DFT results

C4 Ge1 Si14 Sn1 (Pm, No. 6) by vdW-DF-cx (remark: doubtful: it includes the strain energy of another functional's geometry) => energy of mixing ΔE<sub>mix</sub> (reference states: GeSi<sub>7</sub>C<sub>2</sub> and SnSi<sub>7</sub>C<sub>2</sub>, both in space group R3m) -1.906 meV per atom